Calculated properties

When the (100) surface plane of tetragonal RhMnBaP2 in I-4m2 (slab thickness = 3.9 Å) is calculated with PBEsol+DMFT, the max. long-lived d moment (PM state) is 3.359 μB and the maximum short-time (τ = 0) d-shell moment is 3.539 μB. We ran PBEsol+DMFT on the (001) surface plane of tetragonal Ni4HfP2 in P42/mnm (slab thickness = 5.3 Å) and found that its max. long-lived d moment (PM state) is 0.109 μB, its maximum short-time (τ = 0) d-shell moment is 1.005 μB and its quasiparticle mass enhancement factor m*/mb is 1.391. We ran PBEsol+DMFT on Rh on the Cu site (Rh(Cu)) in 2H-AlCuO2 (5.56% Rh doping) and found that its max. long-lived d moment (PM state) is 1.318 μB and its maximum short-time (τ = 0) d-shell moment is 1.557 μB. When stannite-type SnMnCu2Se4 is calculated with PBEsol+DMFT, the max. long-lived d moment (PM state) is 4.480 μB and the maximum short-time (τ = 0) d-shell moment is 4.525 μB. When vanadium on the Ge site in chalcopyrite CdGeP2 in I-42d (substitution level 1/8) is calculated with PBEsol+DMFT, the max. long-lived d moment (PM state) is 1.208 μB and the maximum short-time (τ = 0) d-shell moment is 2.008 μB. We ran PBEsol+DMFT on Ni4Ag3 in I4/mmm and found that its max. long-lived d moment (PM state) is 0.384 μB, its maximum short-time (τ = 0) d-shell moment is 1.022 μB and its quasiparticle mass enhancement factor m*/mb is 2.646. We ran PBEsol+DMFT on a neutral O interstitial (O(i)) in monoclinic VRbOBr4 in C2 (28-site supercell) and found that its max. long-lived d moment (PM state) is 0.000 μB and its maximum short-time (τ = 0) d-shell moment is 1.595 μB. We ran PBEsol+DMFT on O on the B site (O(B)) in tetragonal Ir5CrSc2B2 in P4/mbm (substitution level 1/8) and found that its max. long-lived d moment (PM state) is 2.841 μB and its maximum short-time (τ = 0) d-shell moment is 3.212 μB.